Calculated properties

overall reaction TiI4(g) + 10 SiH2I2(g) = TiSi2(s) + 8 SiHI3(g) + 6 H2(g); optB88-vdW//rev-vdW-DF2 (remark: this method missed its lab check, putting depositions too far uphill); electronic reaction energy 0.19 eV; reaction free energy with each gas at 1 bar (200 °C) -0.99 eV; reaction free energy with each gas at 1 bar (300 °C) -1.20 eV; reaction free energy with each gas at 1 bar (400 °C) -1.43 eV
reaction Pt(CH3)2(cod)(g) + 6 H2(g) → Pt(s) + 5/2 C2H4(g) + 5 CH4(g), cod: 1,5-cyclooctadiene; r2SCAN+rVV10//rev-vdW-DF2 (remark: this method missed its lab check, putting depositions too far uphill); electronic reaction energy -4.49 eV; reaction free energy with each gas at 1 bar (200 °C) -4.92 eV; reaction free energy with each gas at 1 bar (300 °C) -5.15 eV; reaction free energy with each gas at 1 bar (400 °C) -5.36 eV
the reaction Ti(C6H6)2(g) + 9 AlH(CH3)2(g) → Al3Ti(s) + 6 Al(CH3)3(g) + 2 C6H6(g) + 9/2 H2(g); optB88-vdW//rev-vdW-DF2 (remark: this method missed its lab check, putting depositions too far uphill); electronic reaction energy -5.13 eV; reaction free energy with each gas at 1 bar (200 °C) -5.46 eV; reaction free energy with each gas at 1 bar (300 °C) -5.58 eV; reaction free energy with each gas at 1 bar (400 °C) -5.69 eV
reaction WCl5(g) + 5/2 H2(g) → W(s) + 5 HCl(g); RPBE//rev-vdW-DF2 (remark: this method missed its lab check, putting depositions too far uphill); electronic reaction energy 0.53 eV; reaction free energy with each gas at 1 bar (200 °C) -0.47 eV; reaction free energy with each gas at 1 bar (300 °C) -0.68 eV; reaction free energy with each gas at 1 bar (400 °C) -0.89 eV
reaction Ir(acac)3(g) + 3 chd(g) → Ir(s) + 7/2 C6H6(g) + 6 CH3CHO(g), acac: acetylacetonate, chd: 1,3-cyclohexadiene; rev-vdW-DF2 (remark: this method missed its lab check, putting depositions too far uphill); electronic reaction energy 0.63 eV; reaction free energy with each gas at 1 bar (200 °C) -4.35 eV; reaction free energy with each gas at 1 bar (300 °C) -5.27 eV; reaction free energy with each gas at 1 bar (400 °C) -6.19 eV
the reaction ScCp2Cl(g) + 1/2 Si2H6(g) → ScSi(s) + 2 CpH(g) + HCl(g); rev-vdW-DF2 (remark: this method missed its lab check, putting depositions too far uphill); electronic reaction energy 2.36 eV; reaction free energy with each gas at 1 bar (200 °C) 1.45 eV; reaction free energy with each gas at 1 bar (300 °C) 1.25 eV; reaction free energy with each gas at 1 bar (400 °C) 1.06 eV
reaction Ni(CH2CHCH2)Cp(g) + SiCl4(g) + 3 H2(g) → NiSi(s) + CpH(g) + CH3CHCH2(g) + 4 HCl(g); rev-vdW-DF2 (remark: this method missed its lab check, putting depositions too far uphill); electronic reaction energy 0.97 eV; reaction free energy with each gas at 1 bar (200 °C) 0.14 eV; reaction free energy with each gas at 1 bar (300 °C) -0.06 eV; reaction free energy with each gas at 1 bar (400 °C) -0.26 eV
the reaction CoCp(CO)2(g) + 5/14 (CH3)3CNH2(g) → Co(s) + 15/14 CpH(g) + 5/14 CH3C(CH2)NH2(g) + 2 CO(g); r2SCAN+rVV10//rev-vdW-DF2 (remark: this method missed its lab check, putting depositions too far uphill); electronic reaction energy 2.42 eV; reaction free energy with each gas at 1 bar (200 °C) 0.76 eV; reaction free energy with each gas at 1 bar (300 °C) 0.45 eV; reaction free energy with each gas at 1 bar (400 °C) 0.15 eV